a-HfO2 with each replaced O exchanged for 2 F, 10.0 per nm², starting from the bare surface, recoil ejection of HfF from the surface, outward-normal kick to the whole HfF group incl. shared ligands, 5 Hf-O, 2 Hf-F and 1 F-Hf bonds to the surface, Hf 3.97 Å below the highest atom, 1.19 nm² cell, 0 K / r2SCAN meta-GGA (remark: a learned potential made the glass) / mean Bader charge on the bonded F neighbors before the kick -0.76 e / mean Bader charge on the bonded Hf neighbors before the kick 2.79 e / mean Bader charge on the bonded O neighbors before the kick -1.32 e
fluorinated α-Al2O3(0001), with 15.3 bridging F per nm², then modified (O replaced by 2 F: 4.4 per nm²), recoil ejection of AlF from the surface, AlF incl. shared ligands, outward surface-normal kick, 5 Al-F, 1 F-Al surface bonds, Al 1.17 Å below the top atom, 1.37 nm² cell, 0 K / r2SCAN meta-GGA / mean Bader charge on the bonded F neighbors before the kick -0.85 e
reconstructed amorphous InGaZnO4 with OH, plus 5.2 HF per nm², recoil ejection of Zn(OH2) from the surface, outward-normal kick to the whole Zn(OH2) group, 2 Zn-O and 2 Zn-F bonds to the surface, Zn 2.09 Å below the highest atom, 1.16 nm² cell, 0 K / r2SCAN meta-GGA (remark: a learned potential made the glass) / mean Bader charge on the bonded F neighbors before the kick -0.79 e / mean Bader charge on the bonded O neighbors before the kick -1.27 e
tungsten (110) (clean starting surface, added fluorine coverage 7.1 nm⁻²), recoil ejection of WF from the surface, whole-group outward normal kick of WF (shared ligands counted), surface bonds 10 W-W + 1 W-F + 1 F-W, W depth 1.55 Å below the highest atom, 0.85 nm² cell at 0 K / r2SCAN meta-GGA / mean Bader charge on the bonded F neighbors before the kick -0.70 e / mean Bader charge on the bonded W neighbors before the kick 0.20 e